Computed values

Within DFT-PBEsol, a (100)-oriented Fe<sub>2</sub>PdNi surface (#139) (thickness t = 9.0 Å) is found to have an E<sub>vac</sub> − E<sub>F</sub> of 4.68 eV.
Within DFT-HSE06, a (010)-oriented IrCo<sub>5</sub> surface (#8) (thickness t = 7.6 Å) is found to have an E<sub>vac</sub> − E<sub>F</sub> of 4.39 eV.
The (110) surface of AgCu9 (P4/mmm) (7.3 Å film) was studied in DFT-HSE06 (remark: doubtful), where its E<sub>vac</sub> − E<sub>F</sub> equals 4.34 eV.
Within DFT-PBEsol, the (110) surface of HfZr3NbN5 (I4mm) (6.8 Å film) is found to have an E<sub>vac</sub> − E<sub>F</sub> of 2.44 eV.
The (110) surface of Mg2Zr2Ti (I4/mmm) (4.3 Å film) was studied in DFT-HSE06, where its E<sub>vac</sub> − E<sub>F</sub> equals 3.58 eV.
A slab model of the (101) surface of CaCoSb<sub>2</sub> (~8 Å thick, indexed on the ordered crystal's axes) was studied in TASK (remark: doubtful), where its E<sub>vac</sub> − E<sub>F</sub> equals 4.09 eV.
Within DFT-r2SCAN, a (101) film of Ir3Si (about 11 Å thick, with Rh for the outermost Ir) is found to have an E<sub>vac</sub> − E<sub>F</sub> of 4.91 eV.
Within rev-vdW-DF2, a two-dimensional (2D) nanosheet of MnCoS<sub>2</sub> (#115) (1 layer thick) is found to have an E<sub>vac</sub> − E<sub>F</sub> of 5.08 eV.
The (100) surface of Rh4Zn3Sb (I4/mmm) (6.5 Å film) was studied in DFT-HSE06, where its E<sub>vac</sub> − E<sub>F</sub> equals 4.61 eV.
a (010)-oriented Ti<sub>3</sub>Ru<sub>3</sub>Ni<sub>2</sub>Al<sub>2</sub> surface (#38) (thickness t = 6.2 Å) was studied in DFT-r2SCAN, where its E<sub>vac</sub> − E<sub>F</sub> equals 4.57 eV.
a (010)-oriented Ta<sub>2</sub>Rh<sub>3</sub> surface (#43) (thickness t = 6.6 Å) was studied in DFT-r2SCAN, where its E<sub>vac</sub> − E<sub>F</sub> equals 4.49 eV.
Within DFT-PBEsol, a (001)-oriented BiO<sub>2</sub> surface (#15) (thickness t = 11.9 Å) is found to have an E<sub>vac</sub> − E<sub>F</sub> of 6.39 eV.
A slab model of the (100) surface of SrAg<sub>2</sub>GaSi (~9 Å thick, indexed on the ordered crystal's axes) was studied in DFT-HSE06, where its E<sub>vac</sub> − E<sub>F</sub> equals 3.38 eV.
Within DFT-r2SCAN, a neutral missing Cl atom in a sheet of RuTlOCl<sub>4</sub> (28-atom supercell) (remark: doubtful) is found to have an E<sub>vac</sub> − E<sub>F</sub> of 6.74 eV.
Within r2SCAN+D3(BJ)-ATM, a (010)-oriented TaNbWSi<sub>6</sub> surface (#42) (thickness t = 8.0 Å) is found to have an E<sub>vac</sub> − E<sub>F</sub> of 4.32 eV.
Within DFT-PBEsol, the (110) surface of Sc2RuPd (P4/mmm) (6.8 Å film) is found to have an E<sub>vac</sub> − E<sub>F</sub> of 4.13 eV.